Simulation summary

Formula	Symmetry	System	Functional	Remark	Result
FePt₆Cu	No. 225	neutral Fe vacancy, calculated in a cell of 32 atoms	TM	not the ground state	average DOS within approximately ±0.4 eV of the Fermi level 0.916 states/eV per atom; electron spin polarization in an energy window around EF -9.21 %; largest on-site spin moment 3.267 μ_B
Se	No. 221	substitutional P impurity, sublattice concentration 1/32	PBEsol+D3(BJ)	-	average DOS within approximately ±0.4 eV of the Fermi level 0.542 states/eV per atom
NbMo₃S₇Se	No. 6	neutral Se-on-Mo antisite defect (next to 6 S), calculated in a cell of 24 atoms	GFN1-xTB (tight binding)	-	average DOS within approximately ±0.4 eV of the Fermi level 0.295 states/eV per atom
MoRh7	Fm-3m	-	DFT (r2SCAN)	-	average DOS within approximately ±0.4 eV of the Fermi level 1.104 states/eV per atom
Sc₂AsTe	No. 166	Br incorporated on the Te sublattice, sublattice concentration 1/7	DFT (PBEsol)	-	average DOS within approximately ±0.4 eV of the Fermi level 0.464 states/eV per atom
FeMn₃Co₂Pt₄	No. 38	-	DFT (PBEsol)	not the ground state	average DOS within approximately ±0.4 eV of the Fermi level 1.117 states/eV per atom; electron spin polarization in an energy window around EF -1.47 %; largest on-site spin moment 3.661 μ_B; ΔE_mix vs. Amm2 FeCo₅Pt₄ and Amm2 FeMn₅Pt₄ 20.08 meV atom⁻¹
Ti3S4Se2	P3m1	-	HSE06+D3(BJ)	-	average DOS within approximately ±0.4 eV of the Fermi level 0.126 states/eV per atom
Sc15Mo3N16F2	C2	middle pair	DFT-LDA	-	average DOS within approximately ±0.4 eV of the Fermi level 0.293 states/eV per atom